Calculated properties

compound; space group; system; functional; remark; result
L10 CuAu; -; biaxially strained by +1% in the (001) plane, cell otherwise fixed; r²SCAN; -; "mean density of states in a window of roughly ±0.2 eV centred on EF 0.287 states/eV per atom; ⟨σ∥⟩ (tension positive) 3.163 GPa"
Pb2SbVO6; Amm2; uniaxial [010] strain of +2%, laterally clamped; PBEsol; -; "mean density of states in a window of roughly ±0.2 eV centred on EF 0.340 states/eV per atom; electron spin polarization in an energy window around EF 84.99 %; maximum atom-resolved spin moment 1.318 μ_B; ΔE vs. the undeformed cell 3.170 meV/atom; stress along the uniaxial loading direction (positive for tension) 4.114 GPa"
Ni3CoFe4; I4/mmm; ε_[001] = +3%, uniaxial; PBE; -; "mean density of states in a window of roughly ±0.2 eV centred on EF 0.804 states/eV per atom; electron spin polarization in an energy window around EF -44.07 %; maximum atom-resolved spin moment 2.674 μ_B"
InBGe; P6_3/mmc; -; r²SCAN; doubtful: the k-mesh, or the interpolation on it, may be too coarse; mean density of states in a window of roughly ±0.2 eV centred on EF 0.271 states/eV per atom
BiPFe2O6; R3m; in the ferromagnetic phase; r²SCAN; -; "mean density of states in a window of roughly ±0.2 eV centred on EF 0.339 states/eV per atom; electron spin polarization in an energy window around EF -100 %; maximum atom-resolved spin moment 3.822 μ_B"
ZrHf2CN2; I4/mmm; -; rSCAN; -; mean density of states in a window of roughly ±0.2 eV centred on EF 0.239 states/eV per atom
HgS; P6_3/mmc; -; r2SCAN+D4; -; "mean density of states in a window of roughly ±0.2 eV centred on EF 0.178 states/eV per atom; Fermi velocity averaged over the Fermi surface 4.197 10⁵ m/s"
NbTiSr2O6; P4/mmm; with the lattice vectors of Sr2ZrNbO6; optB88-vdW; -; mean density of states in a window of roughly ±0.2 eV centred on EF 0.239 states/eV per atom